Simulation summary

r2SCAN with semicore states gives an In atom (bonded to 6 O at 2.10 to 2.23 Å) in amorphous InGaZnO4 (cooled at 3 K/ps) (defect-free, quenched sample 5) (remark: such values missed their lab check, which had only other elements; a learned potential made the glass) a C_Q(¹¹⁵In) of -148 MHz.